Computed values

Formula & Case & Method & Remark & XPS chemical shift of Zr 3d5/2 from the substrate component [eV] \\
\hline
hydroxylated m-ZrO$_2$(-111) at a bridging OH coverage of 4.5 nm⁻² & surface Zr atom (bonded to 6 O, and to O of the adsorbate; 1.7 Å below the adsorbate-free surface's top heavy atom) beside intact adsorbed MeOH, coverage = 0.75/nm2 & PBEsol ΔSCF on r²SCAN+rVV10 geometries & its lab check passed, but had no case like this; a bond of the surface opens; less sure for a transition metal in a compound & 0.05 \\